Computed values

We ran PET-OMat-S (machine-learned potential) on TiRu2Pt2Al3 [P4mm] and found that its elastic constant C44 is 88.33 GPa, its VRH Poisson's ratio is 0.303, its longitudinal sound velocity vl (polycrystalline) is 5.450 km s⁻¹, its isotropic aggregate VS is 2.897 km s⁻¹ and its ΘD (elastic) is 396.2 K.